Computed values

When W2Zr2S7Se (#156) is calculated with rVV10, the minimum optical phonon frequency ω_min at the Γ point (imaginary modes negative) is 12.52 1/cm.